Calculated properties

Formula & Space group & System & Method & Remark & Result \\
\hline
tetragonal Mo$_{5}$Ge$_{3}$ & #140 & - & r2SCAN, from the Fermi surface & - & ⟨ħω_p⟩ 3.11 eV \\
tetragonal W$_{2}$SiB$_{2}$ & #127 & - & DFT-r2SCAN & - & net magnetic moment μ 0.00 μB per atom \\
tetragonal Hf$_{2}$MoGe$_{2}$ & #127 & - & HSE06, intrinsic part, bands filled at 300 K & - & spin Hall conductivity (HSE06) -777 ħ/e S/cm; collinear spin Hall conductivity from HSE06 with spins parallel to the spin current 101 ħ/e S/cm \\
Mn2TiO6 & P-31m & - & DFT-r2SCAN & - & rigidity modulus 137 GPa; elastic modulus 348 GPa \\
orthorhombic La$_{11}$Ni$_{4}$Zn$_{9}$ & #65 & - & r2SCAN+rVV10 & - & mean atomic volume 23.5 Å3/atom \\
ilmenite-type ZnGeO3 & R-3 & - & r2SCAN+rVV10 & - & rigidity modulus 67 GPa; elastic modulus 180 GPa \\
tetragonal MgSnP$_{2}$ & #122 & - & AMSET without the carriers' screening of phonons (r2SCAN's bands fitted to HSE06's, with spin-orbit coupling) & - & fraction of hole scattering due to polar phonons in the pure crystal at 900 K 86 %; AMSET peak σS² along the most favorable axis divided by σS² along the least favorable axis at equal p-type doping and 900 K 1.1; doping-optimised p-type AMSET power factor along the most favourable axis at 900 K 31.4 μW/(cm K²); hole conductivity σ$_{p}$ from AMSET (10¹⁹ holes/cm³, 900 K) 20 S/cm; μ$_{p}$ from AMSET at 900 K and 10¹⁹ holes/cm³ 13 cm²/Vs \\
orthorhombic Co$_{2}$Ge (dicobalt germanide) & #62 & (013) slab & DFT-r2SCAN & - & surface energy γ 1.40 J/m2 \\
K2InSb & Pbcm & - & DFT-r2SCAN & - & ΔE$_{f}$ -0.51 eV/atom \\
tetragonal MgHg$_{2}$CdTe$_{4}$ & #121 & temperature: 300, grain: 20, mass of: Hg, mass: 112.4 & Boltzmann equation in r2SCAN, with Hg's mass set to 112.4 & - & wave-like tunneling fraction of the lattice thermal conductivity at 300 K from the Boltzmann transport equation in r2SCAN with the mass of one element altered 8.91 %; four-phonon contribution to the total scattering rate of heat-carrying phonons at 300 K with one element's mass modified (BTE, r2SCAN) 34.6 %; mean free path above which phonons carry half of the heat at 300 K (Boltzmann transport equation, r²SCAN, altered mass for one element) 31.1 nm; r2SCAN phonon thermal conductivity in the a direction at 300 K from Boltzmann transport theory with one element's mass artificially altered 1.11 W m-1 K-1; phonon thermal conductivity along the b axis at T = 300 K from r²SCAN Boltzmann transport calculations with the mass of one atomic species modified 1.11 W m-1 K-1; phonon thermal conductivity in the c direction at 300 K from the BTE with r2SCAN force constants and one element assigned a different mass 0.97 W m-1 K-1 \\
rhombohedral ordered InSe$_{0.75}$S$_{0.25}$ & #160 & start: r²SCAN, carriers: electrons & G₀W₀@r2SCAN, with spin-orbit coupling where it matters, averaged at 300 K, over all directions & - & ⟨m$_{e}$*⟩ (G₀W₀) 0.157 mₑ \\
orthorhombic Ca$_{14}$CuCdO$_{16}$ & #47 & - & r2SCAN+U & - & D$_{calc}$ 3.82 g cm⁻³; ΔE vs. competing phases 29 meV per atom \\
tetragonal LiMg$_{2}$InTe$_{4}$ & #121 & - & r2SCAN's bands fitted to HSE06's (with spin-orbit coupling) & - & band gap used in the calculation (HSE06 with spin-orbit coupling) 2.45 eV \\
rhombohedral lanthanum nickel manganese oxide & - & - & DFT-r2SCAN & - & rigidity modulus 70 GPa; elastic modulus 187 GPa \\
orthorhombic CaU$_{2}$O$_{6}$ & #71 & - & DFT-r2SCAN & - & largest site-resolved magnetic moment 0.87 Bohr magnetons; μ_0M_s 0.00 T; E(lowest non-FM order) − E(FM) -3 meV per magnetic atom \\
orthorhombic LaO(O$_{2}$) & #63 & - & DFT-r2SCAN & the magnetic order is undecided & largest site-resolved magnetic moment 0.33 Bohr magnetons; μ_0M_s 0.00 T; E(lowest non-FM order) − E(FM) -1 meV per magnetic atom \\